Computed values

compound  functional  remark  result
ZnCdS (25% Zn)–ZnSSe (25% Se) heterointerface on a (001) GaAs substrate  HSE06 + spin-orbit coupling  -  CBM of the second layer relative to the first layer 0.748 eV; VBM of the first layer relative to the second layer -0.312 eV; theoretical band gap E<sub>g</sub> of the first layer 2.288 eV; theoretical band gap E<sub>g</sub> of the second layer 2.725 eV
Ba<sub>0.5</sub>Sr<sub>0.5</sub>Zr<sub>0.25</sub>Hf<sub>0.75</sub>O<sub>3</sub>–SrHfO<sub>3</sub> heterointerface on a (001) Ba<sub>0.5</sub>Sr<sub>0.5</sub>Zr<sub>0.25</sub>Hf<sub>0.75</sub>O<sub>3</sub> substrate  a dielectric-dependent hybrid + spin-orbit coupling  -  VBM of the first layer relative to the second layer 0.058 eV; theoretical band gap E<sub>g</sub> of the first layer 5.857 eV; theoretical band gap E<sub>g</sub> of the second layer 6.368 eV
Sn-terminated CaSnO<sub>3</sub>(010) with a Sn(100) overlayer  r2SCAN+rVV10 with HSE06 band edges  -  Φ<sub>Bn</sub> 1.13 eV
Ag<sub>2</sub>BaS<sub>2</sub>(0001) contacted by TiRu(111)  r2SCAN+rVV10 with HSE06 band edges  this method failed a lab check: a barrier's change between two metals on one substrate  Φ<sub>Bn</sub> 0.04 eV; Φ<sub>Bp</sub> 1.95 eV